Computed values

Q: What does optB88-vdW give for TaWSSe3 [P3m1] (+1.5% biaxial strain in the (0001) plane, other dimensions held)?
A: The density of electronic states g(E) within roughly 0.2 eV on either side of the Fermi level is 0.439 states/eV per atom, the ΔE vs. the undeformed cell is 6.662 meV/atom and the avg. in-plane stress (+ = tension) is 3.237 GPa.

Task: estimate the PW91 result for ZrNbCN [Pmm2, No. 25].
Answer: density of electronic states g(E) within roughly 0.2 eV on either side of the Fermi level 0.782 states/eV per atom and avg. Fermi velocity v_F 2.959 10⁵ m/s